HSE gives calcium incorporated on the barium sublattice in laurionite-type BaHOI (substitution level 1/8) (remark: doubtful: it includes the strain energy of another functional's geometry) a substitutional energy of 0.5 eV.

r²SCAN gives iodine incorporated on the selenium sublattice (site 2 of 2) in S1 Se1 Te2 Zn4 in R3m (substitution level 1/6) a substitutional energy of 2.0 eV.

r2SCAN+rVV10 predicts that palladium incorporated on the iridium sublattice (site 3 of 4) in Co1 Ge2 Ir1 V2 in Pm (substitution level 1/8) has a substitutional energy of 1.2 eV.

MACE-MPA-0 (machine-learned potential) gives silver incorporated on the gold sublattice in Au1 Pt3 in Cmmm (substitution level 1/8) a substitutional energy of -0.2 eV.

r²SCAN predicts that tungsten incorporated on the niobium sublattice in A15 Nb<sub>3</sub>In (substitution level 1/24) has a substitutional energy of 0.6 eV.

OFR2 predicts that aluminum incorporated on the indium sublattice in rock-salt InP in Fm-3m (substitution level 1/16) (remark: doubtful: it includes the strain energy of another functional's geometry) has a substitutional energy of -0.4 eV.

r²SCAN gives I substituting for Te (site 3 of 5) in MgHg3ZnTe5 in Cm (1 in 15) (remark: doubtful) a substitutional energy of 0.6 eV.

r²SCAN gives indium incorporated on the gallium sublattice (next to 3 As and 1 P) in As7 Ga8 P1 in I-42m (substitution level 1/16) a substitutional energy of 0.3 eV.

r2SCAN+SOC predicts that scandium incorporated on the yttrium sublattice in Cu2 Mg1 Y1 in Fm-3m (substitution level 1/8) (remark: doubtful: it includes the strain energy of another functional's geometry) has a substitutional energy of -0.1 eV.

vdW-DF-cx predicts that tin incorporated on the bismuth sublattice in As1 Bi1 Cs2 Sr2 in P4mm (substitution level 1/4) (remark: doubtful: it includes the strain energy of another functional's geometry) has a substitutional energy of 1.5 eV.

GGA-PBEsol predicts that zirconium incorporated on the thorium sublattice (8-fold site) in Pb3 Th5 in P6<sub>3</sub>/mcm (substitution level 1/20) has a substitutional energy of 0.0 eV.

r2SCAN+SOC predicts that selenium incorporated on the phosphorus sublattice (site 1 of 2) in As3 In6 P2 Sb1 in C2 (substitution level 1/6) (remark: doubtful: it includes the strain energy of another functional's geometry) has a substitutional energy of -0.1 eV.

MACE-MPA-0 (machine-learned potential) predicts that vanadium incorporated on the ruthenium sublattice in Al3 Ru2 in I4/mmm (substitution level 1/10) has a substitutional energy of 1.5 eV.

HSE predicts that tantalum incorporated on the yttrium sublattice in Pd1 Y1 Zn4 in F-43m (substitution level 1/4) has a substitutional energy of 2.0 eV.

SevenNet-0+D3(BJ) (machine-learned potential) predicts that a N dopant on an O site in double perovskite Ba₂MgUO₆ (substituted fraction x = 1/18) has a substitutional energy of 5.0 eV.

HSE gives zirconium incorporated on the hafnium sublattice in Hf1 Mo1 Nb2 in F-43m (substitution level 1/8) (remark: doubtful: it includes the strain energy of another functional's geometry) a substitutional energy of 0.0 eV.